At the hybrid DFT (HSE06) level, the (10-10) surface of Ni6Zn2Ge (space group P-62m) (11.7 Å film) shows a density of states within about 0.2 eV of the Fermi level of 0.484 states/eV per atom.
According to PBEsol+SOC, the (10-10) surface of U2Co3Si (space group P63/mmc) (8.7 Å film) has a magnetic moment of 0.19 μB/atom.
According to hybrid DFT (HSE06), CaZnSe2 (space group Cmmm) has a formation energy of -1.33 eV/atom.
At the HSE06+D3(BJ) level, a neutral selenium-on-tellurium antisite defect (Se_Te) (site 1 of 2) in In3GaTe2Se2 (space group R3m) (32-atom cell) shows a computed widest gap near the Fermi level of 0.573 eV and a computed gap between filled and empty levels of 0.573 eV.
According to HISS, a (100)-oriented surface of Zr2Rh2Au (space group P4/mbm) (3.7 Å film) has a density of states within about 0.2 eV of the Fermi level of 0.799 states/eV per atom.
According to DFT (r2SCAN), BaPtN (space group P4_2/mmc) has a density of states within about 0.4 eV of the Fermi level of 0.292 states/eV per atom.
At the DFT (LDA) level, a (110)-oriented surface of TiVMoCo (space group P4mm) (10.6 Å film) shows a work function of 4.72 eV.
According to DFT-PBEsol, Pd2AuGa2 (space group P4/mbm) has an elastic constant C33 of 185.9 GPa, an elastic constant C44 of 56.72 GPa, a Poisson's ratio (Hill average) of 0.386, a longitudinal speed of sound in a polycrystal of 4.192 km/s, a transverse speed of sound in a polycrystal of 1.808 km/s and an elastic Debye temperature of 246.1 K.
According to SevenNet-0 (machine-learned potential), Pb substituting for As in LaRhAsO (space group P4/nmm) (1 in 8) has a substitution energy of 1.74 eV.
At the DFT (r2SCAN) level, KGeVCl6 (space group P312) shows a lattice constant a of 6.521 Å and a lattice constant c of 6.827 Å.
According to r2SCAN+SOC, a neutral platinum vacancy (V_Pt) (site 1 of 4) in TaPt9Ga2 (space group P4/mmm) (24-atom cell) has a density of states within about 0.4 eV of the Fermi level of 0.427 states/eV per atom.
According to SevenNet-0 (machine-learned potential), Co substituting for Ni (site 2 of 2) in RuNi4Si10 (space group C2/m) (1 in 12) (remark: doubtful: the cells may differ in a second way, such as a distortion that only some of them made, so their differences needn't come from the stated change) has a substitution energy of -0.99 eV.
At the PBEsol+DMFT level, CrPd4 (space group I4/m) (remark: not the ground state) shows a computed band gap of 0.00 eV.
According to hybrid DFT (HSE06), CoPt2Ni4 (space group P-1) has a computed band gap of 0.00 eV.
At the DFT-PBEsol level, a neutral interstitial hydrogen atom (H_i) in Li2HfF6 (space group P-31m) (27-atom cell, from the pure elements) (remark: doubtful: the cell's symmetry or starting geometry may have kept it from a lower structure) shows a formation energy of 3.62 eV.
At the DFT (r2SCAN) level, Ti7VSi8 (space group Pmmm) shows a density of states within about 0.4 eV of the Fermi level of 0.577 states/eV per atom.
According to r2SCAN+rVV10, Fe substituting for Rh in Hf3RhCu2Al3 (space group P31m) (1 in 6) has a density of states within about 0.4 eV of the Fermi level of 0.597 states/eV per atom.
According to hybrid DFT (HSE06), a (100)-oriented surface of Fr2HgF2Cl2 (space group I4/mmm) (12.4 Å film) has a computed smallest direct gap of 3.854 eV.
At the mBEEF level, a neutral iridium vacancy (V_Ir) in IrWO5 (space group Amm2) (28-atom cell) shows a density of states within about 0.4 eV of the Fermi level of 0.258 states/eV per atom.
At the r2SCAN+rVV10 level, a (001)-oriented surface of Pb2CdTe3 (space group Immm) (13.2 Å film) shows an ionization potential of 4.62 eV.
According to vdW-DF-cx, a (11-20)-oriented surface of Hf2ZrN2 (space group R3m) (8.0 Å film) has a work function of 2.93 eV.
At the hybrid DFT (HSE06) level, a (100)-oriented surface of Nb2Si (space group I4/mcm) (6.1 Å film) (remark: doubtful: it includes the strain energy of another functional's geometry) shows a surface energy of 3.28 J/m2.
According to DFT (r2SCAN), HfCoSi (space group Pnma) has a lattice constant a of 6.364 Å, a lattice constant b of 3.811 Å and a lattice constant c of 7.033 Å.
According to EAM (force field), TiCu2 (space group P6/mmm) (remark: without LO-TO splitting) has a highest zone-center phonon of 238 cm-1.